First-principles data

According to rMS-RPBEl, V₂Ag₂C in R-3m has a volume of 14 Å³ per atom.
According to GGA-PBEsol, Ag₂HgGeTeS₃ in Cm has a volume of 24 Å³ per atom.
According to HSE, Nb₂Ni in I4/mcm has an electronic density of states near the Fermi level (within about 0.2 eV) of 0.868 states/eV per atom, an arithmetic mean of the Voigt and Reuss shear moduli of 59.88 GPa, an E_VRH of 164.0 GPa, a C11 of 294.4 GPa, a C12 of 196.9 GPa and a C13 of 138.1 GPa.
At the GGA-PBEsol level, gamma′-TiNi₃ shows a polycrystalline longitudinal sound velocity of 6.567 km/s, a transverse wave speed cT in a polycrystalline solid of 3.599 km/s and a Debye temperature from elastic wave velocities of 533.2 K.
According to GGA-PBEsol, BaAl2C2 in P-3m1 has a lowest Γ-point phonon frequency excluding acoustic modes (imaginary reported as negative) of 91.13 cm-1.
According to r²SCAN, TlSeO₃F in P2₁/m has a hole conductivity effective mass (directional harmonic mean) of 1.464 m_0 and a highest phonon frequency at q = 0 for the cell used in the calculation of 825.6 cm-1.
According to r²SCAN, ordered PdIn₀.₅Al₀.₅ in P4/mmm has a ρ(300 K) of 9 μΩ cm.
According to r²SCAN-L, NbRu₂Ti in Fm-3m has a volume of 15 Å³ per atom.
According to HSE, BaIrGa₂ in R-3m has an electronic density of states near the Fermi level (within about 0.2 eV) of 0.563 states/eV per atom and an average Fermi velocity of 5.569 10⁵ m/s.
According to GGA-PBEsol, Sc2PtO2 in I4/mmm (remark: doubtful) has an electronic density of states near the Fermi level (within about 0.2 eV) of 0.036 states/eV per atom.
At the HSE level, LiBaScSb2 in I-4m2 shows a ΔHf of -1.1 eV per atom.
According to HSE, RbTaF3 in Pm-3m (-2.25% biaxial strain in the (001) plane, other dimensions held) (remark: without LO-TO splitting) has a highest Γ-point phonon frequency of 504 cm-1.
At the r²SCAN0+SOC level, ordered Cd₀.₅Hg₀.₂₅Mg₀.₂₅S in Pmm2 shows a volume of 24 Å³ per atom.
At the GGA-PBEsol level, MgRuSi₂O₆ in C2/m shows a lowest Γ-point phonon frequency excluding acoustic modes (imaginary reported as negative) of -131.2 cm-1.
At the vdW-DF-C09 level, Li₄AgBr₅ in R3m shows a volume of 26 Å³ per atom.
According to LDA, TiNb₂Ru₃ in P4/mmm (remark: doubtful: it includes the strain energy of another functional's geometry) has a ΔHf of -0.3 eV per atom.
According to HSE, CaLa2SnN in P4/mmm has an electronic density of states near the Fermi level (within about 0.2 eV) of 0.343 states/eV per atom, an arithmetic mean of the Voigt and Reuss shear moduli of 49.29 GPa, an E_VRH of 120.1 GPa, a C11 of 149.4 GPa, a C12 of 36.53 GPa and a C13 of 39.15 GPa.
At the PET-OMat-S (machine-learned potential) level, Al₃P₂As in Imm2 (3 GPa) shows a volume of 21 Å³ per atom.
At the PBEsol+D3(BJ)+SOC level, HfTeF₂ in R3m shows a lowest Γ-point phonon frequency excluding acoustic modes (imaginary reported as negative) of 129.7 cm-1.
At the r²SCAN level, NbCu₅ in F-43m (same cell size and shape as ZrCu₅) shows an average nearest-neighbor distance of 2.548 Å and an average of the 16 shortest interatomic distances from the Nb site of 2.861 Å.
At the PET-OMAD-S (machine-learned potential) level, BaMg₂PtSi in I4mm shows a volume of 23 Å³ per atom.
At the PET-OMAD-S+D3(BJ) (machine-learned potential) level, ordered BaS₀.₂₅Se₀.₇₅ in Cmmm shows a lowest Γ-point phonon frequency excluding acoustic modes (imaginary reported as negative) of 48.41 cm-1.
According to GGA-PBEsol, AuLi in P2₁3 has a volume of 15 Å³ per atom.
At the TM level, Ag2PbSiTe4 in I-42m shows a hole conductivity effective mass (directional harmonic mean) of 0.354 m_0.
At the PBE0-1/3 level, InAl3P4 in P-4m2 (at 0.5 GPa) shows a theoretical band gap of 3.3 eV.
According to LDA, NaHS in I4/m (biaxial ε∥ = -2.4%, (001) plane) has a volume of 15 Å³ per atom.
At the mTASK level, AgCuAl₂Se₄ in I-42m shows a hole conductivity effective mass (directional harmonic mean) of 0.630 m_0.
According to SevenNet-0 (machine-learned potential), Na₂Ga₂OSe₃ in C2 has a volume of 23 Å³ per atom.
At the HSE level, CrSbF₆ in R-3 (shear strain of +4.5% between the [1-100] and [0001] directions) (remark: without LO-TO splitting) shows a highest Γ-point phonon frequency of 596 cm-1.
According to r²SCAN, Ca₃MgCdAl in I4/mmm has a volumetric mass density of 2.808 g/cm³, an average nearest-neighbor distance of 3.292 Å, a unit-cell parameter a of 5.377 Å, a unit cell dimension c of 23.23 Å, an average bond length from Mg to its 14 closest atoms of 3.555 Å and an average bond length from Cd to its 14 closest atoms of 3.558 Å.
At the HSE06+BSE level, Tl₂H₂I₃Br in Fmm2 (biaxial ε∥ = +1%, (001) plane) shows a RI at 589 nm (incl. excitons) of 2.614.
At the r²SCAN level, SrNiRuGe₂ in I-4m2 (biaxial ε∥ = -3%, (001) plane) shows a unit-cell parameter a of 3.955 Å, a unit cell dimension c of 11.71 Å, a volumetric mass density of 7.119 g/cm³, an average nearest-neighbor distance of 2.546 Å, a shortest Ru–X distance (X in the first shell) of 2.375 Å and a distance from ruthenium to the furthest atom in its first coordination sphere of 2.375 Å.